{"compound": "HoMnO3", "space_group": "P63cm", "method": "RPBE, Reuss's bound, as under hydrostatic pressure", "bulk modulus [GPa]": 130}
{"compound": "chalcocyanite (CuSO₄)", "method": "r2SCAN meta-GGA", "spin moment of Cu [μB]": 0.70, "lab value": "ordered moment 0.83 μB (for Cu, 4.2 K)"}